fluorinated bixbyite In2O3(111), with 3.4 F per nm², reaction InH* + F* + H2(g) → InH2* + HF(g) at a top In atom (originally bonded to 3 O and 3 F), 1.78 nm² cell / HSE06-D3(BJ)//r2SCAN+rVV10 (remark: not checked against measurements; a state may be metastable) / ΔE of ligand uptake 1.38 eV
elementary step SiH3I* + * → SiH3* + I* on NbSi2(10-12) with Si termination / RPBE//rev-vdW-DF2 (remark: it probably has a faster way to split; the reactant is unbound in this method, so this means little) / activation barrier relative to the adsorbed reactant 0.32 eV
LaSn2 (space group Cmmm), r2SCAN structure, axes a < c < b / HSE / average Fermi velocity 8.11 ×10⁵ m/s
the gas-phase dissociation Mo(O)Me → MoO + CH3 / r2SCAN-D4//ωB97X-D3(BJ) (remark: not checked against measurements) / 0 K bond dissociation energy 2.70 eV
interstitial H near the a-HfO2/a-SiO2 interface, 5.5 Å inside a-HfO2 from interface 2, coordinated by 1 O (q = +2) or 3 Hf (q = -1) / r²SCAN (remark: one site in one model; one charge is only metastable; the glass itself may hold the carrier; a charge may be bound only by the small cell; the same calculation in HSE06 missed its lab check) / (+2/+1) charge transition level above the a-HfO2 VBM -0.79 eV
Ba-doped polar orthorhombic ZrO2 (Pca2₁) with Ba on 3.12% of cation sites and charge-compensating vacancies on 1.56% of O sites, ε = +1% (biaxial), (111) film, Zr31BaO63 SQS supercell, uniform P reversal, oxygen moving across the cation planes via a Pbcm structure / r²SCAN (remark: the same calculation in r2SCAN+rVV10 missed its lab check; real films switch at far lower fields) / homogeneous-switching coercive field from the path's steepest slope, forward 16.0 MV/cm / backward intrinsic coercive field (maximum-slope estimate from the switching path) 14.6 MV/cm
amorphous gallium-zinc oxide (1:2 Ga:Zn), O atom (bonded to 4 Zn; 2.43 Å from the defect) at interstitial H (charge +1; as a hydroxyl; nearest metals Zn at 2.3 Å, Zn at 2.4 Å, Ga at 2.5 Å, Zn at 2.5 Å and Zn at 2.6 Å) / r²SCAN (remark: such values missed their lab check; a learned potential made the glass) / ¹⁷O quadrupolar coupling constant C_Q 2.56 MHz / electric field gradient asymmetry parameter 0.12
clean Si(001)-(2×1) surface with Ge as the topmost atomic layer, reaction In (adatom) + Ge (top layer) → In (top layer) + Ge (adatom) (incorporation of an adatom), in-plane supercell area 2.36 nm² / rev-vdW-DF2//r2SCAN+rVV10 (remark: not checked against measurements) / incorporation energy (negative if favorable) 0.58 eV
strontium- and germanium-codoped wurtzite GaN, with 25% and 25% of cation sites occupied, respectively, zero external stress, random alloy modelled by one Ga24Sr12Ge12N48 SQS, no domain walls / HSE (remark: the same calculation in r2SCAN+rVV10 missed its lab check) / piezoelectric charge coefficient (d33) 4.6 pm/V / piezoelectric charge coefficient (d31) -1.5 pm/V / piezoelectric charge coefficient (d15) -1.7 pm/V / effective d33,f of a film clamped by its substrate, along c 3.54 pm/V
α-quartz SiO2(0001) with 9.7 F per nm², etch step (*O)2SiF2 + HF(g) → (*O)SiF3 + *OH (HF breaking the Si-O back bond), 1.44 nm² cell / HSE06-D3(BJ)//r2SCAN+rVV10 (remark: not checked against measurements) / E_ads of the reactant (negative if bound) -0.23 eV / reaction energy from separated reactants to product 0.03 eV / reaction energy E_rxn of product formation at the best site located, referenced to infinitely separated reactants -0.28 eV
the reaction CH3CC* + O* → CH2CC* + OH* on Mo(321) / r2SCAN+rVV10//rev-vdW-DF2 (remark: not checked against measurements) / Δ_rE for separately adsorbed species 0.54 eV
unpassivated Si(111)-2×2 surface with silicon adatoms, reaction SiH2Cl2(g) → SiH2Cl* + Cl* (dissociative adsorption; SiH2Cl goes to the Si rest atom and Cl to the Si adatom) at an adatom and the nearest rest atom (bare Si and bare Si), in-plane supercell area 1.54 nm² / rev-vdW-DF2//r2SCAN+rVV10 (remark: not checked against measurements) / reactant adsorption energy (negative if bound) -0.38 eV / reaction energy relative to the separated reactants -1.94 eV
β-trisilicon tetranitride, Si vacancy neighboring O in an interstitial position, charge state -3, Cs symmetry / r²SCAN (remark: the defect has a further local mode, which wasn't calculated) / length of the defect's O-N bond 1.345 Å / net μ_spin 1 μB
Sn-doped tetragonal Hf0.5Zr0.5O2 (P42/nmc) with 18.8% of the cation sites substituted, 0 GPa, Hf13Zr13Sn6O64 quasirandom supercell, single configuration / r2SCAN+rVV10 (remark: this method missed its lab check; linear only in small fields; functionals disagree widely) / mean strain-clamped static permittivity, electronic plus ionic 60.9 / lowest eigenvalue of the clamped static dielectric tensor 17.0 / intermediate principal value of the clamped static dielectric tensor 60.6 / maximum principal value of the clamped static dielectric tensor (constant strain) 105.2
4H-SiC (space group P63mc), S on C's site, on the hexagonal site of C, net spin 0 μB at charge +2 and 1 μB at charge +1 / r²SCAN (remark: from an extrapolated curve; such barriers missed their lab check, and real ones can be far lower) / height of the crossing point above the initial-state minimum in the configuration coordinate diagram, electron capture at q = +2 0.01 eV / activation barrier for capture of an electron at charge +2, Marcus model 0.00 eV / nonradiative hole capture barrier in the Marcus approximation, charge state +1 before capture 1.26 eV
TaC (tantalum monocarbide) (space group Fm-3m, no. 225), Co replacing Ta / RPBE on r2SCAN geometries (remark: not checked against measurements) / E_sol(Co), μ_Co = E_bulk(Co), μ_Ta = E_bulk(Ta) 3.24 eV
the reaction ZnCl* → Zn* + Cl* on Ni(111) / harmonic transition-state theory on r2SCAN+rVV10//rev-vdW-DF2 (remark: the same calculation in rev-vdW-DF2 missed its lab check on barriers) / log₁₀ of the forward rate constant k_f (s⁻¹) at 200 °C 10.5 / log₁₀ of the forward rate constant k_f (s⁻¹) at 300 °C 10.7 / log₁₀ of the forward rate constant k_f (s⁻¹) at 400 °C 10.9 / 300 °C reverse rate constant per site at unit coverages, log10(k/s⁻¹) 9.4
gaseous Zn(CF3), name: (trifluoromethyl)zinc / binary-encounter-Bethe (BEB) theory on Hartree-Fock orbitals with an ωB97M-V threshold (remark: not checked against measurements) / total electron impact ionisation cross-section at 70 eV 6.72 Å² / total electron impact ionisation cross-section at 100 eV 7.14 Å² / total electron impact ionisation cross-section at 200 eV 6.63 Å² / total electron impact ionisation cross-section at 500 eV 4.56 Å² / total electron impact ionisation cross-section at 1000 eV 2.99 Å²
surface reaction SiF3N(CH3)2* → SiF2N(CH3)2* + F* on the Ni-terminated δ-Ni2Si(100) surface (axes b < a < c) / rev-vdW-DF2 / breaking Si-F bond distance at the TS 1.88 Å / transition-state imaginary-mode wavenumber with immobile slab atoms, sign dropped 102 cm^-1 / net QTAIM charge on the adsorbate in the transition state -0.56 e / zero-point energy contribution to the forward activation barrier -0.04 eV
pristine (100) surface of TiN, reaction CHO2* → H* + CO2 at a full inhibitor layer of HCOOH (bound by HCOOH → CHO2* + ½ H2; 5.6 per nm²), in-plane cell area 1.78 nm² / transition-state theory on rev-vdW-DF2//r2SCAN+rVV10 (remark: r2SCAN+rVV10 missed its lab check on layers' densities and losses; a higher saddle may lie on the way) / activation energy of the forward reaction from the local Arrhenius slope at 250 °C 1.96 eV / 250 °C rate constant in the forward direction, as log10(k/s⁻¹) -4.6 / log10 of the backward rate constant (s⁻¹) at 250 °C 12.4
In-Ga-Zn oxide (amorphous, 3:1:1 metal atomic ratio), Zn atom (bonded to 4 O at 1.88 to 2.02 Å), pristine structure from quench run 3 / HSE06 on r2SCAN geometries (remark: such values missed their lab check; a learned potential made the glass) / ⁶⁷Zn C_Q 20.7 MHz
CH2CHCHCH2 adsorbate on Ru(10-11) / r2SCAN+rVV10//rev-vdW-DF2 (remark: the same calculation in rev-vdW-DF2 missed its lab check on binding energies) / adsorption free energy in the harmonic approximation at 200 °C and 10 Pa -1.88 eV / adsorption free energy in the harmonic approximation at 300 °C and 10 Pa -1.59 eV / adsorption free energy in the harmonic approximation at 400 °C and 10 Pa -1.31 eV
gaseous ZnEtCl, name: chloro(ethyl)zinc / binary-encounter-Bethe (BEB) theory on Hartree-Fock orbitals with an ωB97M-V threshold (remark: not checked against measurements) / total electron impact ionisation cross-section at 100 eV 11.0 Å² / total electron impact ionisation cross-section at 200 eV 8.97 Å² / total electron impact ionisation cross-section at 500 eV 5.51 Å² / total electron impact ionisation cross-section at 1000 eV 3.45 Å²
gas-phase dissociation TiMe3⁺ → TiMe2 + CH3⁺ / ωB97M-V//ωB97X-D3(BJ) (remark: not checked against measurements) / energy of dissociation at 0 K 5.47 eV